Calculations on the F_i defect in c-In2O3 with DFT-HSE06 (remark: a lower state may be missing; a further charge may be stable; this method missed its lab check) yield a minimum stable charge q_min of -1 e.
With DD-RSH-CAM, we obtain for a substitutional vanadium impurity at the silicon site in sinoite (Si2ON2) (remark: the carriers may be the host's own; a charge may not be stable; this method missed its lab check) a minimum stable charge q_min of -2 e.
Calculations on the Ru_Zr defect in ferroelectric orthorhombic ZrO2 with DFT-HSE06 yield a minimum stable charge q_min of -4 e.
Calculations on the F_Sb defect in zinc-blende GaSb (#216) with DFT-HSE06 yield a minimum stable charge q_min of -2 e.
With DD-RSH-CAM, we obtain for the C_i defect in zinc-blende AlP (remark: a lower state may be missing; a charge may not be stable; this method missed its lab check) a minimum stable charge q_min of -2 e.
Calculations on the Mn_i defect in ZnInGaO4 (#160) with r2SCAN with HSE06 band edges (remark: a lower state may be missing; a further charge may be stable) yield a minimum stable charge q_min of 1 e.
Calculations on the In_As defect in alpha-As2Se3 (4e site, 3-fold Se coordination, ⟨d⟩ = 2.42 Å) with r2SCAN+rVV10 with HSE06 band edges (remark: a further charge may be stable; a charge may not be stable; a lower state may be missing) yield a minimum stable charge q_min of -2 e.
Calculations on the Ru_W defect in 2H-WS2 (#194) with DD-RSH-CAM (remark: a lower state may be missing) yield a minimum stable charge q_min of -1 e.
With DFT-HSE06, we obtain for the Ru_i defect in trigonal Te (#152) (remark: a lower state may be missing; this method missed its lab check) a minimum stable charge q_min of -1 e.
With r2SCAN with HSE06 band edges, we obtain for the Pt_i defect in cubic Y2O3 (#206) (remark: a further charge may be stable; a lower state may be missing; a charge may not be stable; the carriers may be the host's own) a minimum stable charge q_min of -3 e.
Calculations on interstitial N in Pb2ZrTiO6 (R3m) with DFT-HSE06 (remark: a lower state may be missing; the guest may have taken a host atom's site; a further charge may be stable; this method missed its lab check) yield a minimum stable charge q_min of -3 e.
With DD-RSH-CAM, we obtain for the O_i defect in alpha-Si3N4 (remark: a lower state may be missing; a further charge may be stable; this method missed its lab check) a minimum stable charge q_min of -2 e.
Calculations on the Si_i defect in zinc-blende AlAs (#216) with DD-RSH-CAM (remark: a lower state may be missing; a charge may not be stable; this method missed its lab check) yield a minimum stable charge q_min of -2 e.
Calculations on C on Ge's site in cristobalite-like GeSe2 (I-42d) with DD-RSH-CAM (remark: a further charge may be stable; the carriers may be the host's own) yield a minimum stable charge q_min of -2 e.
With DD-RSH-CAM, we obtain for the Zr_Y defect in rhombohedral YOF (#166) (remark: a further charge may be stable; the carriers may be the host's own; a charge may not be stable; this method missed its lab check) a minimum stable charge q_min of -3 e.
With r2SCAN with HSE06 band edges, we obtain for Ta on Al's site in Al7BN8 (Cm) (an ordered alloy, on the 4b site with 4 N neighbours at a mean 1.90 Å) (remark: a charge may not be stable; the carriers may be the host's own; a further charge may be stable) a minimum stable charge q_min of -3 e.
With DFT-HSE06, we obtain for the Ag_i defect in monoclinic HfO2 (remark: a further charge may be stable; a lower state may be missing; the carriers may be the host's own; a charge may not be stable; this method missed its lab check) a minimum stable charge q_min of -1 e.
With DD-RSH-CAM, we obtain for interstitial Ti in CaF2 (Fm-3m) (remark: a lower state may be missing; a further charge may be stable; this method missed its lab check) a minimum stable charge q_min of 0.00 e.
With DFT-HSE06, we obtain for the Si_i defect in zinc-blende InP (#216) (remark: a lower state may be missing; the guest may have taken a host atom's site; a further charge may be stable; this method missed its lab check) a minimum stable charge q_min of 0.00 e.
Calculations on interstitial W in ferroelectric LiNbO3 (R3c) with DD-RSH-CAM (remark: a lower state may be missing; a further charge may be stable; this method missed its lab check) yield a minimum stable charge q_min of 0.00 e.
With DFT-HSE06, we obtain for the Bi_C defect in 3C-SiC (#216) (remark: a further charge may be stable; this method missed its lab check) a minimum stable charge q_min of 0.00 e.
With DD-RSH-CAM, we obtain for the Ar_i defect in rutile TiO2 (#136) (remark: the carriers may be the host's own; a lower state may be missing; this method missed its lab check) a minimum stable charge q_min of 0.00 e.
Calculations on the F_i defect in tetragonal perovskite PbTiO3 with DFT-HSE06 (remark: a lower state may be missing; this method missed its lab check) yield a minimum stable charge q_min of -1 e.
With DFT-HSE06, we obtain for Mo on Al's site in α-Al2O3 (R-3c) (remark: a charge may not be stable) a minimum stable charge q_min of -3 e.